Simulation summary

## MgZnO2 (Pmc2₁) with 6.25% Ce substitution for Mg (1.3×10²¹ cm⁻³), ordered alloy supercell, periodic charge-neutral doping, pristine r2SCAN lattice constants, SOC not included
LAK on r2SCAN geometries results
remark: not checked against measurements
mean energy of the third-lowest majority-spin Ce f level in the conduction band (above the valence band edge): 5.68 eV
bottom of the third-lowest majority-spin Ce f level in the conduction band (above the valence band edge): 5.60 eV
top of the third-lowest majority-spin Ce f level in the conduction band (above the valence band edge): 5.89 eV
filling of the third-lowest majority-spin Ce f level in the conduction band: 0.0 %
share on Ce of the third-lowest majority-spin Ce f level in the conduction band: 81 %